Simulation summary

1. amorphous Sn63Ga27Zn10 oxide: r2SCAN with HSE06's shift (remark: a learned potential made the glass) index of refraction at 633 nm 2.037
2. glassy 56.4ZnO·12.3In2O3·10.4Ga2O3·20.9SiO2: r2SCAN with HSE06's shift (remark: a learned potential made the glass) index of refraction at 633 nm 1.886